Q: What does PET-OMat-S (machine-learned potential) give for B4Ta2TiV (space group P2/m, No. 10)?
A: The polycrystalline shear modulus in the Voigt-Reuss-Hill approximation is 126.7 GPa and the VRH Young's modulus is 318.3 GPa.